Computed values

Formula; Space group; Functional; Remark; Result
F6 Na1 Rb2 Tl1; R-3; PBEsol; -; "average electronic part of the relative permittivity 2.308; direction-averaged n(0) 1.519; linear birefringence (e-ray index minus o-ray index) -0.003"
SrSbNO2; Ima2; PBEsol; doubtful; "average electronic part of the relative permittivity 7.337; direction-averaged n(0) 2.709"
ordered Si0.5Ge0.5O2; P1; r²SCAN; -; "average electronic part of the relative permittivity 2.353; direction-averaged n(0) 1.534"
CsRb5Au2C8N8; P1; r²SCAN; -; "average electronic part of the relative permittivity 2.530; direction-averaged n(0) 1.591"